DFT results

Q: What does r²SCAN give for TaRu2 [P63/mmc]?
A: The magnetic moment per atom is 0.00 μ_B/atom.

Q: What does r²SCAN give for sodium trisilicate (Na2Si3O7) [C2/c]?
A: The magnetic moment per atom is 0.00 μ_B/atom.